DFT results

DFT (r2SCAN) gives MnFeP2 (space group Pmc2_1) a mean voltage with Li down to 0.05 V of 0.73 V, a capacity for Li down to 0.05 V of 931 mAh/g and a change of volume with Li down to 0.05 V of 204 %. DFT (r2SCAN) predicts that Sc3TiO6 (space group R-3) has a mean voltage with Li down to 0.05 V of 0.71 V, a capacity for Li down to 0.05 V of 288 mAh/g and a change of volume with Li down to 0.05 V of 19 %. DFT (r2SCAN) predicts that ScNb2O6 (space group P21/c) has a mean voltage with Li down to 0.05 V of 0.92 V, a capacity for Li down to 0.05 V of 738 mAh/g and a change of volume with Li down to 0.05 V of 61 %. DFT (r2SCAN) gives copper chromium disulfide (CuCrS2) (space group R3m) a mean voltage with Li down to 0.05 V of 1.33 V, a capacity for Li down to 0.05 V of 671 mAh/g and a change of volume with Li down to 0.05 V of 91 %. r2SCAN+rVV10 predicts that ZrNbSe4 (space group P2/m) has a mean voltage with Li down to 0.05 V of 1.16 V, a capacity for Li down to 0.05 V of 429 mAh/g and a change of volume with Li down to 0.05 V of 79 %. DFT (r2SCAN) gives Cu2MoSe4 (space group I-42m) a mean voltage with Li down to 0.05 V of 1.58 V, a capacity for Li down to 0.05 V of 448 mAh/g and a change of volume with Li down to 0.05 V of 58 %. DFT (r2SCAN) predicts that skutterudite nickel triphosphide has a mean voltage with Li down to 0.05 V of 0.92 V, a capacity for Li down to 0.05 V of 1591 mAh/g and a change of volume with Li down to 0.05 V of 214 %. DFT (r2SCAN) predicts that Cu4MnS4 (space group I-42m) has a mean voltage with Li down to 0.05 V of 1.47 V, a capacity for Li down to 0.05 V of 597 mAh/g and a change of volume with Li down to 0.05 V of 80 %. r2SCAN+rVV10 predicts that ZrTiSe4 (space group P2/m) has a mean voltage with Li down to 0.05 V of 1.05 V, a capacity for Li down to 0.05 V of 471 mAh/g and a change of volume with Li down to 0.05 V of 77 %. DFT (r2SCAN) predicts that Cu3HfSe4 (space group P-43m) has a mean voltage with Li down to 0.05 V of 1.53 V, a capacity for Li down to 0.05 V of 313 mAh/g and a change of volume with Li down to 0.05 V of 47 %. DFT (r2SCAN) gives MoNiP8 (space group P-31c) a mean voltage with Li down to 0.05 V of 0.93 V, a capacity for Li down to 0.05 V of 1598 mAh/g and a change of volume with Li down to 0.05 V of 235 %. r2SCAN+rVV10 predicts that rhombohedral Cu9S5 has a mean voltage with Li down to 0.05 V of 1.93 V, a capacity for Li down to 0.05 V of 366 mAh/g and a change of volume with Li down to 0.05 V of 62 %. DFT (r2SCAN) predicts that covellite copper monosulfide has a mean voltage with Li down to 0.05 V of 1.60 V, a capacity for Li down to 0.05 V of 701 mAh/g and a change of volume with Li down to 0.05 V of 96 %.